Q: What does vdW-DF2 give for SiH3(NMe2) adsorbed on bare Co(0001) (coverage 1.19 per nm², intact) (remark: partly dissociated, with a bond stretched by over 18%; at best metastable, as a reacted form is lower in r2SCAN+rVV10)?
A: The shortest bond from adsorbate Si to surface Co is 2.31 Å.

Task: estimate the vdW-DF2 result for SiH3 adsorbed on bare CoSi2(111), ending in a Si-Co-Si trilayer (coverage 0.91 per nm², intact).
Answer: shortest bond from adsorbate Si to surface Co 2.30 Å

Task: estimate the rev-vdW-DF2 result for SiClF/CoSi(100) with mixed Co/Si termination.
Answer: shortest Si–Co bond length between adsorbate and surface 2.25 Å, shortest Si-Si bond length at the adsorbate/surface interface 2.56 Å, shortest Cl–Co bond length between adsorbate and surface 2.39 Å, F–Si bond length in the adsorbate 1.62 Å and Si–Cl bond length in the adsorbate 2.26 Å